DFT results

[PBE with spin-orbit coupling, by independent particles and with the shift to HSE06's gap] BIBO (B3BiO6), gap: HSE06, wavelength: 589, thickness: 500: IPA optical dielectric constant including spin-orbit interaction = 3.47